| Formula | Symmetry | Case | Method | Remark | Result |
|---|---|---|---|---|---|
| CH adsorbed on Si-precovered Rh(111) with 15.9 Si atoms per nm² | - | slab cell with a surface area of 1.01 nm² | rev-vdW-DF2 | this method missed its lab check on clean surfaces | E_form using CH4 gas and H2 gas as references 1.02 eV; adsorption energy difference from the bare surface (positive if weaker) 0.43 eV |
| amorphous SiO2 with 4.1 OH/nm² | - | reaction O-H* + Hf(MeCp)2Me(OMe) → O-Hf(MeCp)2(OMe)* + CH4 (Hf(MeCp)2Me(OMe) = methoxo(methyl)bis(methylcyclopentadienyl)hafnium) at a full inhibitor layer of acetic acid (bound by AcOH + OH* → C2H3O2* + H2O; 3.4 per nm²), less one molecule per cell,, at a gas pressure of 10 Pa, in a 1.45 nm² simulation cell | transition-state theory on optB88-vdW//r²SCAN+rVV10 | not checked against measurements; one patch of a glass that a learned potential made; the slab has a lower form; with estimated vibrations | Arrhenius activation energy for reaction from the adsorbed state (250 °C) 0.94 eV; log10 of the first-order rate constant for reaction of the adsorbed species, in s⁻¹, at 250 °C 3.9; common logarithm of the rate coefficient for the reverse process (per second) at 250 °C -7.3; log10[k_des(product) (s⁻¹)] at 250 °C 12.9; log10 of the reaction probability per impingement at T = 250 °C -3.1 |
| amorphous InGaZnO4 of low density (4.75 g/cm³) | - | O atom (bonded to 2 Ga and 1 Zn; 3.45 Å from the defect) at interstitial H (charge -1; as H on metal; nearest metals In at 1.7 Å, Ga at 2.8 Å, Ga at 3.5 Å and Zn at 3.7 Å) | r²SCAN | not checked against measurements; a learned potential made the glass; usually not the lowest form at this charge; without the cell's charged background, about 0.2 eV higher per unit of positive charge; with the core hole its sign may differ | initial-state ΔBE(O 1s) vs. the O mean in the defect-free film 0.04 eV; initial-state O 1s core-level shift (CLS) from the same atom's binding energy in the pristine structure -0.20 eV |
| Al(C2H5)2F* decomposition to Al(C2H5)2* + F* on NiAl(110) | - | - | non-spin-polarized r²SCAN+rVV10//rev-vdW-DF2 | the same calculation in rev-vdW-DF2 missed its lab check; these minima needn't be the lowest | forward activation energy from the local minimum immediately preceding the transition state 0.563 eV; ETS − E(local minimum just after the TS) 0.011 eV |
| cluster of 3 Ta atoms on TiN(111) where the next N layer is replaced in full by O | - | most stable structure located, not reacted with the substrate | r²SCAN+rVV10 | this method missed its lab check; rests on an intact structure that is metastable against reacting with the surface; an idealized termination | average adatom–adatom binding energy per atom of the cluster, isolated-adatom reference (positive = attractive) -0.29 eV; energy cost of splitting off one atom as an isolated adatom 0.79 eV; energy per atom relative to the bulk metal 2.76 eV; per-atom atomization energy of the supported cluster, to free atoms and the bare surface 5.54 eV |
| tetragonal (P42/nmc) ZrO2 with La on 6.25% of the cation sites and Nb on 6.25% of the cation sites | - | stress-free, one quasi-random Zr28La2Nb2O64 cell | PBEsol | the same calculation in r2SCAN+rVV10 missed its lab check | mean strain-clamped static permittivity, electronic plus ionic 48.5; lowest principal clamped static permittivity ε^S 23.6; intermediate principal value of the clamped static dielectric tensor 54.3; largest principal static relative permittivity ε^S 67.4 |
| MgO | Fm-3m | Be on Mg's site, neutral, Be relaxed off the site, 1e20 defects/cm³ | r²SCAN + T-matrix and Boltzmann transport | this method missed its lab check | LTC at 300 K with the defect modelled solely by its mass difference ΔM 51.3 W m⁻¹ K⁻¹; κ_lat at 300 K with the defect modeled as a pure force-constant perturbation 43.6 W m⁻¹ K⁻¹ |
| alpha-gallium nitride | - | substitutional antimony impurity at the nitrogen site, charge +2, spin 1, about C1 symmetry, nucleus: N with 4 Ga at 1.91 to 1.98 Å, 3.16 Å from the atom with the most spin | r²SCAN on HSE06 geometries | the ground state is unsure; in a test radical the isotropic part was over 25% off the all-electron value | ¹⁴N isotropic hyperfine coupling constant 7.62 MHz; axial part b of the ¹⁴N hyperfine interaction (A∥ = a_iso + 2b) 2.84 MHz |
| diamond-cubic germanium | Fd-3m, no. 227 | lithium on a lattice site, charge state -1, 2 unpaired electrons, free-carrier scattering neglected, defect concentration 1 × 10²⁰ cm⁻³ | r²SCAN + T-matrix and Boltzmann transport | this method missed its lab check on dopants that give free carriers; leaves out scattering by the defect's spin or reorientation; rough, as its electronic state depends on the k-points; rough, as an atom is too loosely held to be harmonic | lattice contribution to the thermal conductivity at 200 K 31.1 W m⁻¹ K⁻¹; lattice contribution to the thermal conductivity at 400 K 19.8 W m⁻¹ K⁻¹; lattice contribution to the thermal conductivity at 600 K 14.9 W m⁻¹ K⁻¹ |
| F on O's site in amorphous In-Zn oxide (In:Zn = 1:5) | - | at an O site originally bonded to Zn at 1.93 Å, Zn at 1.99 Å, Zn at 2.04 Å, Zn at 2.07 Å | HSE06 (relaxed in HSE06) | a learned potential made the glass; not checked against measurements; one site in one model | energy of the oxygen vacancy filling reaction with half a molecule of F2 (defect charge 0 unfilled and +1 filled, Fermi level at the conduction band minimum, negative if favoured) -4.82 eV; energy of the oxygen vacancy filling reaction with half a molecule of F2 (defect charge +2 unfilled and +1 filled, Fermi level at the conduction band minimum, negative if favoured) -3.98 eV |
| gas-phase dissociative ionization e⁻ + SiCl(OEt) → Si(OEt)⁺ + Cl + 2 e⁻ | - | - | B2GP-PLYP-D3(BJ)//ωB97X-D3(BJ) | not checked against measurements | minimum energy thermochemically required for the reaction at 0 K 10.62 eV |
| pristine (0001) facet of Ru | - | ordered monolayer of the thiol C8H18S (R-SH → RS* + ½ H2, R = octyl), 4.54 molecules/nm², 2 per cell | BEEF-vdW on rev-vdW-DF2 geometries | not checked against measurements | grafting energy per molecule from the vapour onto the ungrafted surface (favourable when negative) -2.17 eV; substrate workfunction (WF) before SAM deposition 5.23 eV |
| Al2O3 on (001) silicon | - | Al atom (bonded to 5 O at 1.79 to 1.98 Å; 7.0 Å into the amorphous Al2O3 from the interface) in a stack | PBEsol ΔSCF on HSE06 geometries | atoms' shifts narrowly missed their lab check; one small model of the interface; the frozen core made Al's shifts 12% off in test molecules | Al 2p binding energy shift relative to the average inside the amorphous Al2O3 0.40 eV; initial-state Al 2p core-level shift with respect to the average line position inside the a-Al2O3 0.43 eV; final-state term of ΔEB(Al 2p) relative to the mean line inside the a-Al2O3 -0.03 eV |
| the gas-phase dissociative electron attachment e⁻ + Hf(OiPr) → Hf + OiPr⁻ | - | - | ωB97M-V//ωB97X-D3(BJ) | not checked against measurements; an atom's spin-orbit lowering may be too small | minimum energy thermochemically required for the reaction at 0 K 3.52 eV |
| solution-phase binding step F⁻ + [FeF3(H2O)3]⁻ ⇄ [FeF4(H2O)2]²⁻ + H2O (solvent: water) | - | - | ωB97M-V/SMD//B3LYP-D4 with 12 explicit outer waters | this method missed its lab check; the method's mean absolute error on like measurements is 1.8 log units; a structure keeps a stray imaginary mode | lg K for complex formation at 25 °C -3.6; ΔrG° at 25 °C 20.6 kJ/mol |
| SiHCl3 adsorbed on bare Ir(111) | - | coverage 0.98 per nm², reacted: split into SiCl2 (on Ir), H (on Ir) and Cl (on Ir), 1 Si-H and 1 Si-Cl bonds opened | rev-vdW-DF2 | the same calculation in r2SCAN+rVV10 missed its lab check; other products may be lower | reactive adsorption energy E_ads vs. gas-phase adsorbate (more negative = stronger binding) -2.38 eV |